DFT results

| formula | space group | case | functional | remark | result | experiment |
|---|---|---|---|---|---|---|
| BaSiP2O8 | C2/m | under 6 GPa pressure | DFT-PBEsol | - | lowest ω_opt(Γ) (< 0 if imaginary) 93.20 cm-1; average high-frequency dielectric constant 3.006; long-wavelength index of refraction (isotropic average) 1.734 | - |
| RbH2SI | Pmma | - | mBEEF | - | formation energy per atom -0.81 eV per atom | - |
| Au2In2BiSb | P-4m2 | +3% biaxial strain in the (001) plane | DFT (LDA) | - | DOS near EF (about ±0.2 eV) 0.355 states/eV per atom; mean biaxial stress (tension positive) 3.062 GPa | - |
| Cs2CaCl2I2 | I4/mmm | +3% uniaxial strain along [100], other dimensions held | DFT-PBEsol | without LO-TO splitting | highest phonon wavenumber at q = 0 (without LO–TO splitting) 243 cm-1 | - |
| SrAu2Sn | R-3m | - | SCAN | - | formation energy per atom -0.69 eV per atom | - |
| Ba2CdH6 | Fm-3m | - | DFT-PBEsol | - | calculated minimum direct band gap 1.496 eV | - |
| VSi2 | P6_222 | fixed HfSi2 cell | rVV10 | - | DOS near EF (about ±0.2 eV) 0.705 states/eV per atom | - |
| BaVNiAs2 | I-4m2 | fixed BaVNiP2 cell | DFT-PBEsol | - | calculated energy band gap 0.00 eV | - |
| TaWNb4 | Cmmm | - | PET-OMat-S (machine-learned potential) | - | lowest ω_opt(Γ) (< 0 if imaginary) 115.6 cm-1 | - |
| FeCo | Amm2 | - | DFT-PBEsol | doubtful | density ρ 9.564 g/cm^3; nearest-neighbor distance averaged over all atoms 2.395 angstrom; a-axis lattice constant 3.889 angstrom; unit-cell parameter b 7.293 angstrom; lattice constant c 4.216 angstrom; mean bond length at the Co site for 12-fold coordination 2.415 angstrom | FeCo (wairauite, Pm-3m): density 8.2 g/cm³ |
| NbRuNiAl | I-4m2 | - | DFT-PBEsol | - | volume per atom 13.8 Å³/atom | - |
| InB3P2Sb2 | P-4m2 | - | PET-OMat-S (machine-learned potential) | - | polycrystalline shear modulus in the Voigt-Reuss-Hill approximation 61.76 GPa; VRH Young's modulus 151.2 GPa; elastic constant C11 175.7 GPa; elastic constant C12 28.77 GPa; elastic constant C13 61.19 GPa; elastic constant C33 172.1 GPa | - |